{"formula": "hydroxylated monoclinic HfO2(-111), with 2.3 terminal OH and 2.3 bridging OH per nm²", "case": "surface Hf atom (bonded to 6 O, and to O and C of the adsorbate; 1.6 Å below the adsorbate-free surface's top heavy atom) beside intact adsorbed CO2, coverage 0.76 per nm²", "xc": "PBEsol ΔSCF on r²SCAN+rVV10 geometries", "remark": "its lab check passed, but had no case like this; its calibration, in a metal, may not carry over; at best metastable, as a reacted form is lower; less sure for a transition metal in a compound", "core-level Hf 4f7/2 binding energy (from the vacuum level of the adsorbate-free surface, calibrated to one measured line) [eV]": 21.30}